1. amorphous SiO₂ surface with an OH density of 4.1 nm⁻², reaction O-H* + SiPh(OMe)3 → O-SiPh(OMe)2* + MeOH (SiPh(OMe)3 = trimethoxy(phenyl)silane), 1.45 nm² cell, gas at 10 Pa: transition-state theory on rev-vdW-DF2//r2SCAN+rVV10 (remark: this method missed its lab check on sticking probabilities; one patch of a glass that a learned potential made; the slab has a lower form) log10 of net reaction events per site per second at 150 °C, disregarding competing reactions -5.1, log10 of net reaction events per site per second at 250 °C, disregarding competing reactions -5.0, log10 of net reaction events per site per second at 350 °C, disregarding competing reactions -5.0, log10 of net reaction events per site per second at 450 °C, disregarding competing reactions -5.0
2. clean ruthenium (0001) surface, reaction [CHO2]* + Hf(NMe2)4 → NMe2* + [CHO2]Hf(NMe2)3* (Hf(NMe2)4 = tetrakis(dimethylamido)hafnium) at a full inhibitor layer of HCOOH (bound by HCOOH → CHO2* + ½ H2; 7.6 per nm²), less one molecule per cell,, 1.57 nm² cell, gas at 10 Pa: transition-state theory on r2SCAN+rVV10 (remark: not checked against measurements; from a constrained structure, not a true saddle; the product can fall back, so it assumes a further step that takes 1 s; with estimated vibrations) log10 of net reaction events per site per second at 150 °C, disregarding competing reactions -11.6, log10 of net reaction events per site per second at 250 °C, disregarding competing reactions -10.7, log10 of net reaction events per site per second at 350 °C, disregarding competing reactions -11.0
3. amorphous Al2O3 with 7.2 OH per nm², reaction O-H* + MoO2Cl2 → O-MoO2Cl* + HCl at a full inhibitor layer of butylamine (bound by BuNH2 + OH* → C4H10N* + H2O; 3.6 per nm²), less one molecule per cell,, 1.11 nm² cell, gas at 10 Pa: transition-state theory on ωB97M-V//r2SCAN+rVV10 (remark: not checked against measurements; an unconfirmed saddle; one patch of a glass that a learned potential made; the separated products may be too high; the slab has a lower form; with estimated vibrations) log10 of net reaction events per site per second at 250 °C, disregarding competing reactions 3.7, log10 of net reaction events per site per second at 400 °C, disregarding competing reactions 2.8, log10 of net reaction events per site per second at 550 °C, disregarding competing reactions 2.2
4. amorphous HfO₂ surface with an OH density of 6.7 nm⁻², reaction C3H7Cl2OSi* + H2O → C3H8Cl2OSi + OH* at a full inhibitor layer of trichloro(propyl)silane (bound by Si(nPr)Cl3 + H* → SiC3H7Cl2* + HCl; 2.5 per nm²), 1.19 nm² cell, gas at 10 Pa: transition-state theory on r2SCAN+rVV10 (remark: this method missed its lab check on layers' densities and losses; one patch of a glass that a learned potential made; the loss may only thin the layer) log10 of net reaction events per site per second at 150 °C, disregarding competing reactions -3.6, log10 of net reaction events per site per second at 250 °C, disregarding competing reactions -2.1, log10 of net reaction events per site per second at 350 °C, disregarding competing reactions -1.6, log10 of net reaction events per site per second at 450 °C, disregarding competing reactions -1.3
5. amorphous Si₃N₄ film surface with NH₂ and NH site densities of 4.3 and 4.3 nm⁻², respectively, reaction [C2H3O2]* + MoO2Br2 → Br* + [C2H3O2]MoO2Br at a full inhibitor layer of acetic acid (bound by AcOH + NH2* → C2H3O2* + NH3; 4.3 per nm²), less one molecule per cell,, 1.16 nm² cell, gas at 10 Pa: transition-state theory on rev-vdW-DF2//r2SCAN+rVV10 (remark: not checked against measurements; from a constrained structure, not a true saddle; its edge-sharing tetrahedra may be unusually reactive; one patch of a glass that a learned potential made; the slab has a lower form; with estimated vibrations) log10 of net reaction events per site per second at 250 °C, disregarding competing reactions -9.6, log10 of net reaction events per site per second at 400 °C, disregarding competing reactions -7.6, log10 of net reaction events per site per second at 550 °C, disregarding competing reactions -6.4
6. clean tungsten (110) surface, reaction Mo(PhEt)2 → C16H19Mo* + H* (by C-H scission; Mo(PhEt)2 = bis(ethylbenzene)molybdenum) at a full inhibitor layer of aniline (bound by aniline → C6H6N* + ½ H2; 2.0 per nm²), 1.48 nm² cell, gas at 10 Pa: transition-state theory on rev-vdW-DF2//r2SCAN+rVV10 (remark: not checked against measurements; a structure isn't fully relaxed; assumes that the H is carried off; with estimated vibrations) log10 of net reaction events per site per second at 150 °C, disregarding competing reactions 4.2, log10 of net reaction events per site per second at 250 °C, disregarding competing reactions 4.1, log10 of net reaction events per site per second at 350 °C, disregarding competing reactions 3.9